formula & symmetry & method & transverse speed of sound in a polycrystal [km/s] & elastic Debye temperature [K] \\
\hline
ordered Hf0.5Ti1.5Ge & Fmm2 & PET-OMat-S (machine-learned potential) & 3.328 & 425.1 \\
YIn2Cu3O6 & C2/m & DFT-PBEsol & 2.385 & 331.5 \\
Hf2SiGe & Pmn21 & PET-MAD-S 1.6 (machine-learned potential) & 2.616 & 333.9 \\
Ru2CaSrP2 & Imma & DFT-PBEsol & 2.698 & 315.9 \\